[vdW-DF] Pt₅Ag₃ (Cm, #8), iron incorporated on the platinum sublattice (site 1 of 3), substituted fraction x = 1/20: DOS within ~0.4 eV of EF = 0.748 states/eV per atom, spin polarization near the Fermi level = -6.00 %, total spin moment ms of the cell = 3.759 μ_B, largest on-site spin moment = 3.165 μ_B
[GGA-PBEsol] NbPd₁₄Au (P4/mmm, #123), neutral palladium monovacancy (site 1 of 5), supercell of 32 atoms: DOS within ~0.4 eV of EF = 1.117 states/eV per atom
[r²SCAN] LaMn₂GeSi (I4mm, #107): DOS within ~0.4 eV of EF = 0.719 states/eV per atom, spin polarization near the Fermi level = -13.23 %, largest on-site spin moment = 3.423 μ_B
[HSE] Co₂Ni₃PtSi₆ (Pm, #6): DOS within ~0.4 eV of EF = 0.158 states/eV per atom
[HISS] Mg₂Rh₅NiB₂ (P4/mbm, #127), neutral nickel monovacancy, supercell of 40 atoms: DOS within ~0.4 eV of EF = 0.258 states/eV per atom, spin polarization near the Fermi level = -4.74 %, largest on-site spin moment = 1.478 μ_B
[r²SCAN] FeRh₄ZnIn₂ (P4/mmm, #123), tin incorporated on the indium sublattice (site 1 of 2), 12.5% Sn-doped: DOS within ~0.4 eV of EF = 0.345 states/eV per atom, spin polarization near the Fermi level = -32.03 %, total spin moment ms of the cell = 18.2 μ_B, largest on-site spin moment = 3.507 μ_B
[r²SCAN] Mg₂Pd₄AuBi (R3̄m, #166), neutral gold monovacancy, supercell of 32 atoms: DOS within ~0.4 eV of EF = 0.383 states/eV per atom
[r²SCAN] ordered Ta₀.₄Nb₀.₆Ru (P2/m, #10), hafnium incorporated on the tantalum sublattice, substituted fraction x = 1/6: DOS within ~0.4 eV of EF = 0.568 states/eV per atom
[r²SCAN] TmFe₄Cu₃O₁₂ (Im3̄, #204), neutral interstitial hydrogen atom, supercell of 40 atoms: DOS within ~0.4 eV of EF = 0.381 states/eV per atom, spin polarization near the Fermi level = -31.57 %, largest on-site spin moment = 3.295 μ_B
[HISS] NiAs-type PtSn (P6₃/mmc, #194): DOS within ~0.4 eV of EF = 0.259 states/eV per atom
[GGA-PBEsol] Zr₆FeAs₂ (P6̄2m, #189), lead incorporated on the arsenic sublattice, substituted fraction x = 1/6: DOS within ~0.4 eV of EF = 0.922 states/eV per atom
[r2SCAN+D3(BJ)-ATM+SOC] merenskyite (palladium ditelluride): DOS within ~0.4 eV of EF = 0.446 states/eV per atom